1. MeCN adsorbed on bare Cu(111), associative (non-dissociative) adsorption at 1.14 nm⁻²: rev-vdW-DF2 shortest N_ads–Cu_surf bond distance 1.99 Å